Sr3SnSeS3 (Pm-3m), (110) surface; r²SCAN; surface energy per unit area 0.53 J/m2
(0 1 3)-oriented orthorhombic Nb2N3 surface (Pnma, No. 62), slab: large; the study of adsorption in BEEF-vdW (on RPBE's structures); BEEF-vdW error estimate for E_ads(O) 0.30 eV
trigonal K11Zr24N36 (P-31m, No. 162), H interstitial; r²SCAN; interstitial hydrogen binding energy 1.62 eV; volume occupied by a single inserted H atom 0.1 Å³; ΔM_tot of the cell on adding one H atom 0.00 μB
BaCuO2 (Cmcm), (101) surface; r²SCAN+U; surface energy per unit area 0.64 J/m2
(0001)-oriented trigonal Hf10Ge7 surface (P-31m, No. 162); r²SCAN; surface energy per unit area 1.80 J/m2
monoclinic W(NH3)O3 (Pc, No. 7); r²SCAN+rVV10; magnetic moment per atom 0.00 μB/atom
cubic CdFe16Ge7O32 (P-43m, No. 215); r²SCAN+U; rigidity modulus 65 GPa; Young's modulus E 174 GPa
monoclinic Cu2ReCl6 (P21/c, No. 14); r²SCAN+rVV10; heat of formation -0.79 eV per atom
(0 0 1)-oriented tetragonal CsSc4FeIrTe2 surface (P4/mmm, No. 123), non-spin-polarized; r²SCAN; surface energy per unit area 0.25 J/m2
Ca3MgSb2N6 (C2/m); r²SCAN+rVV10; rigidity modulus 110 GPa; Young's modulus E 266 GPa
monoclinic PdCr2O6 (P2/m, No. 10); r²SCAN (remark: the magnetic order is undecided); largest atom-resolved magnetic moment 1.83 μB; magnetic polarization J 0.00 T; Fermi-level spin polarization magnitude 0.00 %; E(lowest non-FM order) − E(FM) -3.3 meV per magnetic atom
rhombohedral Y2Te2Se (R-3m, No. 166); HSE; computed band gap 1.55 eV
YInTiO5 (Pnma), (210) surface; r²SCAN; surface energy per unit area 0.85 J/m2
ZnIn16Al14SiP32 (P1), (1-10) surface; r²SCAN+rVV10; surface energy per unit area 1.00 J/m2
monoclinic Sb2Te3 (C2/m, No. 12); r²SCAN+D4; compression modulus 23 GPa; vs measured: Sb2Te3 (R-3m): bulk modulus 44.8 GPa (single crystal)
tetragonal SrAl2Te4 (I422, No. 97); a search for surface states (r²SCAN+rVV10); computed total in-gap energy width of surface states 0.00 eV; computed extension of filled surface states into the gap from the valence band edge 0.00 eV; computed intrusion of empty surface bands into the bulk gap 0.00 eV
tetragonal Fe2VAl (I4/mmm, No. 139), neutral missing Fe atom; r²SCAN with the RPA's correction; RPA-corrected iron vacancy formation energy 1.73 eV
tetragonal Ba2LuAgO3Te (P4/nmm, No. 129); SCAN; heat of formation -2.58 eV per atom
monoclinic SrLaMnTaO6 (P21, No. 4); r²SCAN+U; rigidity modulus 66 GPa; Young's modulus E 172 GPa
scheelite-type ScVO4 (I41/a, No. 88), ion: Cu, by: interstitial, directions: 1; r²SCAN (on a learned potential's structures, which DFT didn't relax again where its forces were small, with any size correction from that potential's own relaxations); copper interstitial migration energy along the most favorable pathway 1.34 eV
chalcopyrite InAlAs2 (I-42d, No. 122); HSE06+D3; volume per atom 24.5 Å³ per atom
WAs2 (C2/m), (10-1) surface; r²SCAN; surface energy per unit area 0.88 J/m2
(1 0 2)-oriented tetragonal BaZnIn6 surface (P4/mmm, No. 123); r²SCAN; surface energy per unit area 0.55 J/m2
CaNi7O14 (P-3); r²SCAN+U+rVV10; compression modulus 81 GPa
cubic PdAl2 (Fm-3m, No. 225); r²SCAN; rigidity modulus 38 GPa; Young's modulus E 103 GPa
monoclinic Cu2Al2TeS3 (C2, No. 5); derived from HSE06, and from the study of doping limits (r²SCAN, against HSE06's band edges); doping-limit window width 1.17 eV
orthorhombic Li4MgPd4Ga (Cmmm, No. 65); r²SCAN; magnetic moment per atom 0.00 μB/atom
monoclinic AuAl (P21/m, No. 11); DFT-LDA; volume per atom 16.6 Å³ per atom
orthorhombic KCuHfTe3 (Cmcm, No. 63), neutral missing Cu atom, Cu-rich; r²SCAN+rVV10; E_f 0.36 eV
PbAs2O6 (P-31m); G₀W₀@r²SCAN (with r²SCAN's spin-orbit coupling added); computed Eg^dir (G0W0+SOC) 4.94 eV; computed direct QP gap minus fundamental QP gap (G_0W_0, SOC included) 0.43 eV
Ag17Bi (C2/m); r²SCAN (remark: with spin-orbit coupling); formation energy with respect to competing phases 32 meV per atom
hexagonal Mo2Ir2B (P63/mmc, No. 194); r²SCAN; volume per atom 13.3 Å³ per atom